| Formula | Case | Theory | Remark | Result |
|---|---|---|---|---|
| free-standing (110)-cut membrane of rutile-structured TiO$_2$ (P42/mnm) comprising 4 cationic layers | 2×1 cell, 3 O replaced by 2 N, done 1 times on each face per 38 Å² | PBEsol on r²SCAN+rVV10 geometries | not checked against measurements | surface energy σ (mean of both faces, relative to the crystal and free NH3 and H2O at 0 K) 2.4 J m⁻²; reaction energy per 3 O replaced by 2 N in the bare film, consuming NH$_3$ and releasing H$_2$O (negative if favorable) 4.420 eV; magnitude of the vacuum-level offset between the two faces 0.00 eV |
| α-cristobalite SiO2(101) with 4.9 single silanols per nm² | reaction O-WF5* + AlMe3 → O-WMeF4* + AlMe2F (ligand swap with a co-reactant; following O-H* + WF6 → O-WF5* + HF; the grafted W is bonded to one O of the surface), 1.63 nm² cell | r²SCAN+rVV10 | - | d(W–C) at the TS (bond formed) 3.19 Å; d(Al–F) at the TS (bond formed) 1.87 Å; R(C-Al) in the transition-state geometry, bond broken 2.00 Å; R(W-F) in the transition-state geometry, bond broken 2.00 Å; lower-bound estimate of the transition structure's imaginary frequency 70 cm^-1 |